- diamond cubic elemental silicon, Ge-vacancy complex, charge -1, spin 3/2, about C3v symmetry, nucleus: Si with 4 Si at 2.36 to 2.37 Å, 3.94 Å from the atom with the most spin, mean of 6 alike: r²SCAN on HSE06 geometries (remark: the ground state is unsure) ∫(ρ↑ − ρ↓) dV over the atom's Voronoi cell 0.034 electrons